Computed values

| crystal | symmetry | method | density [g/cm³] | energy above competing phases [meV/atom] | cohesive energy [eV/atom] |
|---|---|---|---|---|---|
| InGaAl2N4 (indium gallium aluminum nitride) | I-42m | r²SCAN | 5.18 | 54 | 4.90 |